Calculated properties

an isolated pair of neutral P and Tl atoms, lowest electronic state found, spin-unrestricted
functional: scalar-relativistic r2SCAN
net number of unpaired spins (2.4 Å apart): 2

the aqueous cleavage of the Si-O bond of Si(OSiH3)2(NH2)-OSiH3 (a cluster model of silicon oxynitride) by OH⁻, 3 further explicit waters, etchant at 1 mol/L, associative path
functional: r2SCAN-D4/SMD//B3LYP-D4
remark: this method missed its lab check
Gibbs energy barrier at 25 °C (largest rise from the reactants or any minimum reached first): 42.1 kJ/mol
log10 of the Eyring rate per bond in s⁻¹ (25 °C, 1 mol/L of etchant): 5.4

substitutional Ta on one Si site 1.5 Å below the Si-terminated CoSi2(111) surface
functional: rev-vdW-DF2
remark: this method missed its lab check on pure metals; the thin clean slab is slightly more stable with its upper planes slid
substitution energy (Ta taken from solid Ta, Si returned to solid Si): 0.51 eV
segregation energy (from the like site 6.1 Å deep, negative if this site is favored): 0.00 eV

Pca2_1 Hf0.5Zr0.5O2 (111) slab in vacuum (5 cation layers), polar axis c, Hf and Zr in alternate planes, 1×2 cell, with 1 × (OH⁻ added on the positive face and H⁺ added on the negative face) per 91 Å² cell
functional: LDA on r2SCAN+rVV10 geometries
remark: not checked against measurements; sensitive to the arrangement of H
vacuum level at the polarization's positive face minus that at its negative face: -0.65 eV

single Fe atom on S-deficient freestanding monolayer 1H-WS2, two neighbouring S atoms removed from the top surface
functional: HSE06+rVV10 on r2SCAN+rVV10 geometries
remark: the same calculation in r2SCAN+rVV10 missed its lab check
binding energy (at its deepest site, against the free atom, positive if bound): 3.07 eV
energy relative to the free atom (at the transition state for passing through): 0.95 eV
energy relative to an adatom on the pristine sheet (at its deepest site): -2.45 eV
energy relative to an adatom on the pristine sheet (at the transition state for passing through): 1.58 eV

CN adsorbed on the hydroxylated (0001) surface of α-Al2O3, with 15.3 bridging OH groups per nm², coverage 0.73 per nm², intact
functional: r2SCAN+rVV10
remark: not checked against measurements
adsorption energy (negative if bound): -1.17 eV

Σ99 (771)[1-10] symmetric tilt grain boundary in fcc Rh
functional: r2SCAN
remark: a lower structure may exist
shortest Rh-Rh distance: 2.44 Å

amorphous Si3N4, surface groups: 4.3 NH2/nm² + 4.3 NH/nm², HfCl4 adsorbed on a full inhibitor layer of hexafluoroacetylacetone (enol) (bound by Hhfac + NH2* → C5HO2F6* + NH3; 1.7 per nm²), 1.16 nm² cell
functional: optB88-vdW//r2SCAN+rVV10
remark: not checked against measurements; one patch of a glass that a learned potential made; the slab has a lower form
molecular adsorption energy (negative if bound): -0.83 eV

interstitial O at the (10 -6 -4 1)/(8 -6 -2 -9) asymmetric grain boundary (70°) of hcp Ru, site ranked 41 of 137 from the most stable by a learned potential, 0.99 solute atoms per nm²
functional: PBEsol + Landauer transport
remark: the same calculation in r2SCAN missed its lab check on pure metals' clean boundaries; it moved off that site as it relaxed
specific resistance added to the clean boundary's: 0 fΩ m²
specific resistance: 0.762 fΩ m²
mean electron reflection probability (incident from the (10 -6 -4 1) grain): 51.5 %
mean electron reflection probability (incident from the (8 -6 -2 -9) grain): 57.4 %
Landauer conductance per area: 0.7149 ×10¹⁵ S/m²

cubic SrTiO3 (space group Pm-3m), interstitial Na
functional: HSE06 + a hydrogenic model with r2SCAN's band mass
remark: a lower state may be missing; the host's gap is unsure; this method missed its lab check
transition level above valence band (+1/0): 3.33 eV
transition level below conduction band (+1/0): 0.00 eV

amorphous multicomponent oxide with In, Ga and Zn cations in a mole ratio of 1:3:2, O atom (bonded to 1 In, 1 Ga and 1 Zn at 1.81 to 2.11 Å) (the lower in coupling of 2 such), defect-free, quenched sample 7
functional: HSE06 on r2SCAN geometries
remark: such values missed their lab check; a learned potential made the glass
quadrupole coupling C_Q of ¹⁷O: 5.52 MHz

lone P atom on a single substrate-free layer of pristine 2D h-BN, where it lands
functional: r2SCAN+rVV10
distance from the sheet's mid-plane: 3.37 Å
Bader charge of P: 0.01 e
magnetic moment in the PAW sphere of P: 1.22 μB
shortest distance from the guest P to the sheet's N: 3.39 Å
shortest distance from the guest P to the sheet's B: 3.61 Å
largest displacement of an atom of the sheet: 0.06 Å